HSE06 predicts that ScGe2 (Cmcm) (remark: without LO-TO splitting) has a top zone-centre optical mode of 280 cm^-1.

PBEsol gives MgSnBr6 (R-3) (+1.5% biaxial strain in the (0001) plane) a total energy per atom referenced to zero strain of 1.265 meV/atom and a mean in-plane stress σ∥ (positive = tensile) of 0.456 GPa.